We ran r²SCAN+rVV10 on a Br atom (no bond to the surface; accepting 3 H bonds from N) of reacted HBr (split into Br (with no bond to the surface) and H (on N)) on amorphous Si3N4 (NH2: 4.3 nm⁻², NH: 4.3 nm⁻²) (adsorption density 0.86 nm⁻²) (remark: one small patch, and a learned potential made the glass; the surface is metastable, as it has a lower form; other products may be lower) and found that its shortest hydrogen-bond length from H to its acceptor (accepted from N) is 2.27 Å and its height above the adsorbate-free surface's top heavy atom is 0.8 Å.